B1 MgO, Sn substituting for Mg, charge +1, spin 1/2, about Oh symmetry, nucleus: Mg with 6 O at 2.09 to 2.11 Å, 5.96 Å from the atom with the most spin, mean of 12 alike by r2SCAN on HSE06 geometries (remark: this charge is never the stable one; the isotropic part lacks core polarization) -> isotropic part of the ²⁵Mg hyperfine tensor -0.68 MHz, anisotropic ²⁵Mg hyperfine coupling constant b (A∥ = a + 2b) -0.02 MHz